Calculated properties

MoWN2 (space group P-6m2), (11-20) surface, 4.3 Å film / DFT-PBEsol / E_surf: 2.33 J/m^2
Ni2CoFe3 (010) (space group No. 12), slab thickness = 7.2 Å / DFT-PBE / E_surf: 2.35 J/m^2
ZnLi2 (11-20) (space group No. 160), slab thickness = 7.1 Å / DFT-PBE / E_surf: 0.48 J/m^2
ordered Si0.5Ge0.5O2 (010) (space group No. 65), slab thickness = 6.2 Å / PET-OMAD-S (machine-learned potential) / E_surf: 0.89 J/m^2
Zr2NiZnGe2 (space group Immm), (010) surface, 5.7 Å film / DFT-PBEsol / E_surf: 2.09 J/m^2
CrF2 (space group P21/c), (010) surface, 4.6 Å film / PBEsol+U (remark: doubtful: it includes the strain energy of another functional's geometry) / E_surf: 0.87 J/m^2
SrAgSeF (space group P4/nmm), (100) surface, 8.4 Å film / DFT-PBEsol (remark: doubtful: it includes the strain energy of another functional's geometry) / E_surf: 0.66 J/m^2
galena (lead(II) sulfide) (space group No. 225), (001) slab, slab thickness = 17.7 Å / WC (remark: doubtful: it includes the strain energy of another functional's geometry) / E_surf: 0.33 J/m^2
ordered Zr0.5Ti0.5Si (100) (space group No. 31), slab thickness = 5.6 Å / DFT (LDA) (remark: doubtful: it includes the strain energy of another functional's geometry) / E_surf: 2.16 J/m^2
ordered Mg0.5Zn0.5O (11-20) (space group No. 187), slab thickness = 8.8 Å / MACE-MPA-0 (machine-learned potential) / E_surf: 1.03 J/m^2
InNi2YLu (010) (space group No. 38), slab thickness = 7.7 Å / DFT-PBE (remark: doubtful: it includes the strain energy of another functional's geometry) / E_surf: 1.52 J/m^2
NbTa2C3 (100) (space group No. 12), slab thickness = 20.0 Å / DFT-PBEsol / E_surf: 1.79 J/m^2
L10 MnGa (space group P4/mmm), (110) surface, 7.7 Å film / DFT-PBE / E_surf: 1.41 J/m^2
In2B (001) (space group No. 58), slab thickness = 5.7 Å / PET-OMat-S (machine-learned potential) / E_surf: 0.63 J/m^2
Ba (barium metal) (space group No. 225), (111) slab, slab thickness = 14.3 Å / MS2 / E_surf: 0.33 J/m^2
SiC (silicon carbide) (space group No. 187), (11-20) slab, slab thickness = 10.8 Å / PET-OMat-S (machine-learned potential) / E_surf: 2.09 J/m^2 [expt.: SiC (hexagonal, P63mc): mean surface energy 3 J/m²]